DFT results

At the r2SCAN on r2SCAN+rVV10 geometries level, an O atom (bonded to 2 H, and to Si of the surface; donating an H bond to O) of intact adsorbed H2O on dehydrated amorphous SiO₂ surface exposing strained silicon atoms and bearing 1.4 free OH groups per square nanometer (θ = 0.69 nm⁻²) (remark: one small patch, and a learned potential made the glass; the surface is metastable, as it has a lower form; at best metastable, as a reacted form is lower) shows a Bader charge on O in the ground state of -1.44 e, a Bader charge on O in the core-hole state, including the charge of the hole of -0.90 e and a Bader electrons gained by the adsorbate upon core-hole creation (overestimates the charge transfer) of 0.21.
According to r2SCAN, an O atom (bonded to 3 Hf at 2.04 to 2.33 Å and 1 W at 2.06 Å; 2.1 Å into the monoclinic HfO2(010) from the electrode's outer plane) in a stack of monoclinic HfO2(010) between W(110) electrodes (remark: one small model of the interface) has a Bader charge on O in the ground state of -1.33 e and a number of electrons gained by the core-ionized atom in bands within ~1 eV of EF of -0.03.
At the r2SCAN on r2SCAN+rVV10 geometries level, an O atom (bonded to 4 Cu of the surface) of reacted O3 (split into O (on Cu) and O2 (on Cu)) on bare Cu(100) (coverage 0.99 per nm²) (remark: other products may be lower) shows a Bader charge on O in the ground state of -1.03 e, a Bader charge on O in the core-hole state, including the charge of the hole of -0.75 e and a Bader electrons gained by the adsorbate upon core-hole creation (overestimates the charge transfer) of 0.75.
According to r2SCAN on r2SCAN+rVV10 geometries, an O atom (bonded to C and Sn; accepting an H bond from O; one of 4 alike) of intact adsorbed Sn(OMe)4 on (0001)-oriented α-Al₂O₃ with its surface hydroxylated to 15.3 bridging OH per nm² (θ = 0.73 nm⁻²) has a Bader charge on O in the ground state of -1.18 e, a Bader charge on O in the core-hole state, including the charge of the hole of -0.70 e, a Bader electrons gained by the adsorbate upon core-hole creation (overestimates the charge transfer) of 0.13 and a range (max − min) of O 1s shifts over like atoms in the initial-state approximation of 0.13 eV.
According to r2SCAN on r2SCAN+rVV10 geometries, a surface O atom (bonded to Hf, and to Ti of the adsorbate; accepting an H bond from O; 0.1 Å above the adsorbate-free surface's top heavy atom) beside the adsorbed product of the step O-H* + TiCl4 → O-TiCl3* + HCl on hydroxylated (1̄11) surface of monoclinic HfO₂ with 2.3 terminal and 2.3 bridging OH groups per nm² (θ = 0.76 nm⁻²) (remark: the product may have lower forms) has a Bader charge on O in the ground state of -1.09 e and a Bader charge on O in the core-hole state, including the charge of the hole of -0.70 e.
At the r2SCAN level, the point defect In(Zr) in m-ZrO₂ (charge -1, atom: O with 3 Zr at 2.12 to 2.22 Å and 1 In at 2.40 Å, 2.4 Å from the defect) shows a ground-state Bader charge of O of -1.34 e and an O Bader charge variation ΔQ with respect to the perfect lattice of 0.02 e.
According to r2SCAN on r2SCAN+rVV10 geometries, an O atom (bonded to 2 Ta of the surface; one of 2 alike) of reacted O3 (split into 3 × O (on Ta)) on bare, distorted (100) surface of cubic TaN (θ = 0.65 nm⁻²) (remark: the thin slab distorts; the surface is metastable, as it has a lower form; other products may be lower) has a Bader charge on O in the ground state of -1.11 e, a Bader charge on O in the core-hole state, including the charge of the hole of -0.73 e and a Bader electrons gained by the adsorbate upon core-hole creation (overestimates the charge transfer) of 0.64.
According to r2SCAN on r2SCAN+rVV10 geometries, an O atom (bonded to C and Si, and to Ir of the surface) of intact adsorbed SiMe3(OMe) on bare Ir(111) (coverage 0.98 per nm²) has a Bader charge on O in the ground state of -1.34 e, a Bader charge on O in the core-hole state, including the charge of the hole of -0.81 e and a Bader electrons gained by the adsorbate upon core-hole creation (overestimates the charge transfer) of 0.34.
At the r2SCAN level, Au on Sn's site in rutile SnO2 (P42/mnm) (charge +1) shows a mean Bader charge per atom for 6 O atoms lying 2.0 Å from the defect center of -1.06 e, a mean Bader charge per atom for 2 Sn atoms lying 3.2 Å from the defect center of 2.58 e, a mean Bader charge per atom for 4 O atoms lying 3.6 Å from the defect center of -1.28 e, a mean Bader charge per atom for 3 Sn atoms lying 3.7 Å from the defect center of 2.58 e and a mean Bader charge per atom for 2 O atoms lying 4.6 Å from the defect center of -1.27 e.
According to r2SCAN on r2SCAN+rVV10 geometries, an O atom (in H2O2; bonded to H and O; donating an H bond to O) of reacted O3 (split into H2O2 (with H2 from the slab, on Ru) and O (on Ru)) on Ru(0001), with a full layer of H in fcc hollows (coverage 0.99 per nm²) (remark: other products may be lower) has a Bader charge on O in the ground state of -0.61 e, a Bader charge on O in the core-hole state, including the charge of the hole of -0.49 e and a Bader electrons gained by the adsorbate upon core-hole creation (overestimates the charge transfer) of 0.80.
According to r2SCAN on r2SCAN+rVV10 geometries, a surface O atom (bonded to H and 2 Ga; 0.4 Å below the adsorbate-free surface's top heavy atom) beside reacted H2S (split into SH (on Zn) and H (on O)) on clean amorphous InGaZnO₄ (θ = 0.86 nm⁻²) (remark: one small patch, and a learned potential made the glass; other products may be lower) has a Bader charge on O in the ground state of -1.30 e and a Bader charge on O in the core-hole state, including the charge of the hole of -0.95 e.
According to r2SCAN on r2SCAN+rVV10 geometries, a surface O atom (bonded to Si, and to Hf of the adsorbate; level with the adsorbate-free surface's top heavy atom) beside the adsorbed product of the step O-H* + Hf(NEtMe)4 → O-Hf(NEtMe)3* + HNEtMe on (2×1)-reconstructed Si(100) surface with one Si–OH and one Si–H per dimer, all Si–OH on the same side of the row (θ = 0.85 nm⁻²) (remark: the product may have lower forms) has a Bader charge on O in the ground state of -1.48 e and a Bader charge on O in the core-hole state, including the charge of the hole of -0.88 e.